MS2 run on WMo3S4Te4 (Pm, #6), (001)-plane biaxial strain: +3% finished: conduction-band effective mass = 0.70 m_0
GLLB-SC run on RbYS2 (R-3m, #166) finished: conduction-band effective mass = 0.62 m_0